Computed values

dihafnium sulfide (Hf$_2$S) in P6$_3$/mmc was studied in PBEsol, where its volume equals 19 Å³ per atom.